tetragonal intermetallic MgPd3Zn2 (#123) by r²SCAN => absorptive part ε2 of the interband dielectric function averaged from 800 to 2500 nm 23
orthorhombic intermetallic Ba2Sn3 (#64) by r²SCAN => absorptive part ε2 of the interband dielectric function averaged from 800 to 2500 nm 22
orthorhombic intermetallic TaNi2Cu (#59) by r²SCAN => absorptive part ε2 of the interband dielectric function averaged from 800 to 2500 nm 27
Cu5ZnGa2 (P4/mmm) by r²SCAN => absorptive part ε2 of the interband dielectric function averaged from 800 to 2500 nm 4.9
trigonal Zr10GaSb6 (zirconium gallium antimonide) (#162) by r²SCAN => absorptive part ε2 of the interband dielectric function averaged from 800 to 2500 nm 38
rhombohedral intermetallic Sc4RuCu2Al (#166) by r²SCAN => absorptive part ε2 of the interband dielectric function averaged from 800 to 2500 nm 34
monoclinic intermetallic NiRu2Ir3 (#12) by r²SCAN => absorptive part ε2 of the interband dielectric function averaged from 800 to 2500 nm 114
monoclinic TaNiSe3 (tantalum nickel selenide) (#11) by r²SCAN+rVV10 => absorptive part ε2 of the interband dielectric function averaged from 800 to 2500 nm 17
monoclinic Gd2Mo2C3 (gadolinium molybdenum carbide) (#12) by r²SCAN => absorptive part ε2 of the interband dielectric function averaged from 800 to 2500 nm 34
Co2HfIn (P4/mmm) by r²SCAN => absorptive part ε2 of the interband dielectric function averaged from 800 to 2500 nm 14
Ti2RuPd (P4/mmm) by r²SCAN => absorptive part ε2 of the interband dielectric function averaged from 800 to 2500 nm 34
hexagonal intermetallic ScNi2Sn (#194) by r²SCAN => absorptive part ε2 of the interband dielectric function averaged from 800 to 2500 nm 26
rhombohedral intermetallic Mg3Rh2Ga2 (#166) by r²SCAN => absorptive part ε2 of the interband dielectric function averaged from 800 to 2500 nm 23
tetragonal LiSrPdAs2 (lithium strontium palladium arsenide) (#119) by r²SCAN => absorptive part ε2 of the interband dielectric function averaged from 800 to 2500 nm 9.3
Ca2InSbAs (P21/m) by r²SCAN+rVV10 => absorptive part ε2 of the interband dielectric function averaged from 800 to 2500 nm 16
tetragonal intermetallic BaMg2NiZn (#123) by r²SCAN => absorptive part ε2 of the interband dielectric function averaged from 800 to 2500 nm 11
ScIr2Si4 (Pnma) by r²SCAN => absorptive part ε2 of the interband dielectric function averaged from 800 to 2500 nm 22
Ba2ZnIn3Sn4 (P-4m2) by r²SCAN => absorptive part ε2 of the interband dielectric function averaged from 800 to 2500 nm 26
rhombohedral intermetallic Mg2RhCu2 (#166) by r²SCAN => absorptive part ε2 of the interband dielectric function averaged from 800 to 2500 nm 29
monoclinic RuRh5B4 (ruthenium rhodium boride) (#12) by r²SCAN => absorptive part ε2 of the interband dielectric function averaged from 800 to 2500 nm 39
tetragonal intermetallic Sc2MgRh4In (#123) by r²SCAN => absorptive part ε2 of the interband dielectric function averaged from 800 to 2500 nm 40
trigonal Ti2CTe2 (#164) by r²SCAN+rVV10 => absorptive part ε2 of the interband dielectric function averaged from 800 to 2500 nm 29
RuZnP (Pnma) by r²SCAN => absorptive part ε2 of the interband dielectric function averaged from 800 to 2500 nm 16
rhombohedral Ni4Al3Ge (nickel aluminum germanide) (#146) by r²SCAN => absorptive part ε2 of the interband dielectric function averaged from 800 to 2500 nm 22